First-principles data

crystal	space group	functional	remark	result
TaNiBe	P4/nmm	r2SCAN	the magnetic order is undecided	largest atomic moment 0.13 μB; magnetisation 0.09 T; size of the spin polarisation at Fermi level 8 %; lead of parallel spins over the best other order 2 meV per magnetic atom
trigonal Mg5Ti2Nb2C3O6	#164	r2SCANh	-	energy of formation -2.23 eV/atom
monoclinic CuGeO3	#12	r2SCAN+U+rVV10	-	shear modulus 41 GPa; Young's modulus 105 GPa
rhombohedral LaYO3(02-21) surface	#148	r2SCAN	-	surface energy 0.87 J/m2
rhombohedral Mg2ScAlO5	#160	r2SCAN	-	net moment 0.00 μB/atom
LiLa4Cu3O4Se4	P-42m	r2SCAN	-	bulk modulus 78 GPa
monoclinic CsNaBa2Hg2Se2S2F2(171) surface	#12	r2SCAN+rVV10	-	surface energy 0.38 J/m2
tetragonal ordered Mg0.75Zn0.25O	#139	HSE06	-	theoretical band gap 4.47 eV
orthorhombic CoNiAs2	#51	r2SCAN	-	shear modulus 68 GPa; Young's modulus 175 GPa
Co20TaSe42	P-3	r2SCAN+rVV10	-	exfoliation energy 30.9 meV/Å²; exfoliation energy without the dispersion term 11.7 meV/Å²
Li8Cu6Te7	R3	r2SCAN+rVV10	-	volume 18.9 Å³/atom
hexagonal ordered CaSe0.5S0.5(10-10) surface	#194	r2SCAN+rVV10	-	ionization energy 5.20 eV
orthorhombic Zn2PBr	#33	derived from HSE06, and from the study of doping limits (r2SCAN, against HSE06's band edges)	-	span between the two doping limits 1.10 eV
cubic BaAuSi(110) surface	#198	r2SCAN	-	work function 2.13 eV
In3AlAs4	P-43m	HISS	-	theoretical band gap by HISS 1.38 eV; theoretical excess of the least direct gap over the band gap by HISS 0.00 eV
Lu2Sn2S5	P-3m1	HSE06+D3	-	energy of formation -1.40 eV/atom